neutral Ge atom interacting with a neutral Cs atom in vacuum, lowest-energy state found, with respect to the isolated atoms | scalar-relativistic CCSD(T) (remark: not checked against measurements) | interaction energy ΔE_int at 2.2 Å 2.142 eV | interaction energy ΔE_int at 2.4 Å 0.751 eV | interaction energy ΔE_int at 2.6 Å -0.350 eV | interaction energy ΔE_int at 2.8 Å -1.049 eV
a free-standing (-111) film of 5 cation layers cut from monoclinic (P21/c) HfO2, with 1 NH3 taken up on each face per 44 Å² cell | LDA on r²SCAN+rVV10 geometries (remark: not checked against measurements; sensitive to the arrangement of H) | abs(E_vac(top face) − E_vac(bottom face)) 0.00 eV
aqueous [TiO(C2O4)(OH)2]²⁻ ion, distorted square pyramidal, singlet, ligand bound by 2 carboxyl O; ligand, in any protonation state: oxalate | B3LYP-D4/C-PCM with no outer waters | O–H distance for the bond involving the most positive hydrogen atom 0.968 Å | ZPE 140.9 kJ mol⁻¹ | ligancy of Ti 5
Al(C2H5)I2 dissociation into AlI2 and C2H5 on the Al-terminated (110) surface of γ-TiAl | harmonic transition-state theory on r²SCAN+rVV10//rev-vdW-DF2 (remark: the same calculation in rev-vdW-DF2 missed its lab check on barriers; the saddle has no imaginary mode on a rigid slab; the slab's lower magnetic state isn't used) | log10 k_f(200 °C) in s⁻¹ 9.7 | log10 k_f(300 °C) in s⁻¹ 10.1 | log10 k_f(400 °C) in s⁻¹ 10.4 | log10(k_rev/s⁻¹) at 300 °C, per site at unit coverages 11.4 | log10 γ at 300 °C, γ = reaction probability per gas-surface collision 0.0
antipolar orthorhombic (Pbca) Hf0.5Zr0.5O2 with uncompensated vacancies on 1.56% of the O sites, clamped to the polar phase's (001) plane at -2% biaxial strain, in its own lowest orientation, one quasi-random Hf16Zr16O63 cell | LDA (remark: not checked against measurements) | relative energy (polar Pca2_1 film = 0) -46.3 meV per formula unit
gas-phase PF3⁺ formation via e⁻ + Ni(CO)(PF3) → Ni(CO) + PF3⁺ + 2e⁻ | PBE0-D3(BJ)//ωB97X-D3(BJ) (remark: not checked against measurements) | thermochemical reaction threshold ΔE(0 K) 12.84 eV
amorphous SiO2 with 4.1 OH per nm², Si atom (bonded to 2 F, and to O of the surface) of intact adsorbed SiF2, coverage 0.69 per nm² | r²SCAN ΔSCF on r²SCAN+rVV10 geometries (remark: its lab check passed, but had no case like this; one small patch, and a learned potential made the glass; the surface is metastable, as it has a lower form; at best metastable, as a reacted form is lower) | Si 2p3/2 BE (vs. E_vac of the adsorbate-free surface, one-point calibration to experiment) 107.96 eV | Si 2p3/2 relative binding energy (substrate line set to zero) -0.90 eV | initial-state Si 2p3/2 chemical shift referenced to the substrate signal -1.48 eV | screening component of the substrate-referenced silicon 2p3/2 binding-energy shift 0.58 eV
anatase TiO2, (001) film at -3% biaxial strain, space group I41/amd | DD-PBE0 on r²SCAN+rVV10 geometries (remark: not checked against measurements) | computed VBM–CBM gap 3.85 eV
In-Ga-Zn oxide (amorphous, 5:1:3 metal atomic ratio), In atom (bonded to 5 O and 1 H; to 6 O without the defect; 2.06 Å from the defect) at an O vacancy holding one H (charge +1; as H on metal; the missing O was bonded to 2 In and 1 Zn; nearest metals In at 2.1 Å, In at 2.1 Å, Zn at 2.2 Å, In at 3.2 Å and Zn at 3.2 Å) | HSE06 on r²SCAN geometries (remark: such values missed their lab check, which had only other elements; a learned potential made the glass) | ¹¹⁵In quadrupole coupling C_Q (eQV_zz/h) -144 MHz
amorphous InGaZnO4, O atom (bonded to 2 In, 1 Ga and 1 Zn; 3.26 Å from the defect) at interstitial H (charge -1; as a hydroxyl; nearest metals Zn at 2.2 Å, Ga at 2.2 Å, Ga at 2.6 Å, Zn at 2.8 Å and In at 3.1 Å) | r2SCAN (remark: such values missed their lab check; a learned potential made the glass; metals trap two of the electrons, and in HSE06 such forms are almost never as stable as charge +1; includes a lasting rearrangement of the glass) | ¹⁷O quadrupole coupling constant (C_Q) -3.26 MHz | EFG asymmetry parameter η 0.47
the aqueous cleavage of the Si-N bond of SiF3-N(SiH3)2 (a cluster model of silicon nitride) by H2SO4, 3 further explicit waters, etchant at 1 mol/L, its parts already together, an alternative to the lowest path found, associative path | PBE0-D3(BJ)/SMD//B3LYP-D4 (remark: this method missed its lab check; rough, as a constrained structure stands in for a saddle; ωB97M-V's Si-N barriers are far below those from measured etch rates) | overall free-energy barrier ΔG‡ (25 °C, largest climb from the reactants or any earlier minimum) 57.0 kJ mol⁻¹
hydroxyl-covered monoclinic ZrO2(-111) with a bridging OH density of 4.5 × 10¹⁴ cm⁻², C atom (in C5HF6O2; bonded to 3 F and C; one of 2 alike) of reacted hexafluoroacetylacetone (enol) (split into C5HF6O2 (on Zr) and H (on O)), adsorbed at a surface density of 0.75 × 10¹⁴ per cm² | r²SCAN+rVV10 (remark: other products may be lower) | d(C–F) 1.34 Å | length of the C–C bond 1.55 Å | height relative to the topmost heavy atom of the surface before adsorption 2.4 Å